DFT (r2SCAN) predicts that the (22-1) surface of La6Zn2O10(O2) (Cm) has a surface energy σ of 0.86 J/m².

DFT (r2SCAN) gives triclinic Zr₈Nb₇InC₁₆ (P-1) a rigidity modulus of 186 GPa and an elastic modulus of 451 GPa.

DFT (r2SCAN) predicts that hexagonal Y₅In₃ (P6₃/mcm) has a ΔEf of -0.54 eV/atom.

r²SCAN+rVV10 predicts that monoclinic CaHo₂Te₂Se₂ (P2/m) has a ΔEf of -1.96 eV/atom.

r²SCAN+rVV10 gives the (001) surface of PdSiS3 (C2/m) an E_vac − E_VBM of 6.21 eV.

DFT (r2SCAN) predicts that the tetragonal CaMg₇Ga₁₆Si₈As₃₂(211) surface (I-42m) (remark: perhaps lowered by a distortion) has a surface energy σ of 0.83 J/m².

DFT (r2SCAN) gives the tetragonal LiAcN(110) surface (P4/nmm) (remark: on (110), C next to Ac, H to N) a r²SCAN co-adsorption energy of adjacent CH₄ fragments of 0.23 eV.

DFT (r2SCAN) predicts that RuIr5 (Cmmm) has a rigidity modulus of 245 GPa and an elastic modulus of 604 GPa.

DFT (r2SCAN) gives tetragonal Nb₂Be (I4/mcm) a bulk modulus K of 171 GPa.

DFT (r2SCAN) predicts that rhombohedral Co₃Ga₂ (R-3m) has a net magnetization of 0.00 Bohr magnetons per atom.

DFT (r2SCAN) predicts that the orthorhombic Zr₂Zn₃Al(111) surface (Pmm2) (remark: on the ZnAl side of (111), next to Zn and Zr) has a r²SCAN co-adsorption energy of adjacent NH₃ fragments of -1.95 eV.

r²SCAN+DMFT at 600 K with a fixed double counting predicts that hexagonal Mn₃Sn₂Ge (P6/mmm) (double counting: fixed, kelvin: 600) has a spectral weight on magnetic ions normalised to the total at the poorer edge of the DMFT energy gap, assigned 0 if there is no gap or a broad band sets it of 0.00 %.

DFT (r2SCAN) predicts that the (0001) facet of rhombohedral tetratin triphosphide (Sn₄P₃) (R-3m) has a surface energy σ of 0.33 J/m².

hybrid DFT (HSE06) predicts that a neutral O vacancy in ThSiO4 (I41/amd) has a change in net magnetic moment per vacancy of 0.00 μ_B.

r²SCAN+rVV10 predicts that tetragonal Ag₂CdSnTe₄ (I-42m) has a ΔEf of -0.22 eV/atom.

r²SCAN+rVV10 predicts that rhombohedral Zr₂Be₁₇ (R-3m) has a rigidity modulus of 152 GPa and an elastic modulus of 329 GPa. Measurements on Zr2Be17 (R-3m) find a Young's modulus of 310 GPa (266 K).